DFT results

zinc-blende GaN [F-43m], at 12 GPa by r2SCAN -> direction-averaged lattice contribution to the thermal conductivity at 300 K 283.5 W m⁻¹ K⁻¹, average lattice thermal conductivity of the isotopically pure crystal at 300 K 381.0 W m⁻¹ K⁻¹; vs experiment: GaN (phase not stated) at ambient pressure: thermal conductivity = 2.1 W/(cm K), or 210 W/(m K) (298 K, high-quality single crystal)
Ba3CaSe4 [P4/mmm] by TASK -> effective mass of electrons 0.45 m0